We ran HSE06 on r2SCAN geometries on an In atom (bonded to 4 O and 1 H; to 5 O without the defect; 1.90 Å from the defect) at interstitial H (charge -1; as H on metal; nearest metals Ga at 1.7 Å, In at 1.9 Å, In at 2.9 Å, In at 3.2 Å and Ga at 3.6 Å) in amorphous indium-gallium oxide (2:1 In:Ga) (remark: such values missed their lab check, which had only other elements; a learned potential made the glass; usually not the lowest form at this charge) and found that its quadrupole coupling constant C_Q of ¹¹⁵In is 279 MHz. We ran HSE06 on r2SCAN geometries on an In atom (bonded to 5 O; 3.10 Å from the defect) at an O vacancy holding one H (charge -1; as H on metal; the missing O was bonded to 1 In, 1 Ga and 1 Zn; nearest metals In at 1.8 Å, Zn at 2.1 Å, Ga at 2.3 Å, In at 3.2 Å and In at 3.3 Å) in amorphous 2:3:1 indium-gallium-zinc oxide (remark: such values missed their lab check, which had only other elements; a learned potential made the glass; it may ionize in a larger cell; metals trap two of the electrons, and in HSE06 such forms are almost never as stable as charge +1; includes a lasting rearrangement of the glass; the sign means little, as η is near 1) and found that its quadrupole coupling constant C_Q of ¹¹⁵In is -169 MHz. We ran r2SCAN with semicore states on an In atom (bonded to 5 O at 2.09 to 2.21 Å) in amorphous In-Zn oxide (In:Zn = 5:1) (defect-free, quenched sample 6) (remark: such values missed their lab check, which had only other elements; a learned potential made the glass; the sign means little, as η is near 1) and found that its quadrupole coupling constant C_Q of ¹¹⁵In is 173 MHz. When an In atom (neighbours O at 2.19, 2.21, 2.21, 2.22 and 2.23 Å; H at 1.78 Å; nearest metal In at 3.11 Å; 1.78 Å from the defect) at an O vacancy with one H 3.6 Å away (charge -1; as H on metal; the missing O was bonded to 3 In and 1 Ga; the metals nearest to the vacant site are Ga at 1.3 Å, In at 1.7 Å, In at 2.6 Å, In at 2.6 Å and In at 3.7 Å) in amorphous In-Ga oxide (In:Ga = 3:1) is calculated with r2SCAN (remark: such values missed their lab check, which had only other elements; a learned potential made the glass; metals trap two of the electrons, and in HSE06 such forms are almost never as stable as charge +1), the quadrupole coupling constant C_Q of ¹¹⁵In is -266 MHz and the η_Q is 0.34. When an In atom (bonded to 5 O at 2.10 to 2.17 Å) in amorphous 3:2:1 indium-gallium-zinc oxide (defect-free, melt-quenched sample 4) is calculated with r2SCAN with semicore states (remark: such values missed their lab check, which had only other elements; a learned potential made the glass), the quadrupole coupling constant C_Q of ¹¹⁵In is 276 MHz. We ran r2SCAN on an In atom (bonded to 5 O; to 6 O without the defect; 3.89 Å from the defect) at interstitial H (charge +1; as a hydroxyl; nearest metals Zn at 2.5 Å, In at 2.6 Å, In at 2.6 Å, Zn at 2.7 Å and In at 2.8 Å) in amorphous indium-zinc oxide (2:1 In:Zn) (remark: such values missed their lab check, which had only other elements; a learned potential made the glass) and found that its quadrupole coupling constant C_Q of ¹¹⁵In is 165 MHz and its η_Q is 0.88. When an In atom (bonded to 6 O; to 5 O without the defect; 2.82 Å from the defect) at interstitial H (charge +1; as a hydroxyl; nearest metals In at 2.6 Å, In at 2.6 Å, In at 2.6 Å, In at 2.7 Å and In at 2.8 Å) in In₂O₃ in the amorphous phase is calculated with LAK on r2SCAN geometries (remark: such values missed their lab check, which had only other elements; a learned potential made the glass), the quadrupole coupling constant C_Q of ¹¹⁵In is 203 MHz. When an In atom (bonded to 5 O; 3.65 Å from the defect) at interstitial H (charge -1; as a hydroxyl; nearest metals In at 2.7 Å, In at 2.7 Å, In at 2.7 Å, In at 2.8 Å and Ga at 3.1 Å) in amorphous 3:1:1 indium-gallium-zinc oxide is calculated with LAK on r2SCAN geometries (remark: such values missed their lab check, which had only other elements; a learned potential made the glass; metals trap two of the electrons, and in HSE06 such forms are almost never as stable as charge +1; includes a lasting rearrangement of the glass), the quadrupole coupling constant C_Q of ¹¹⁵In is 115 MHz.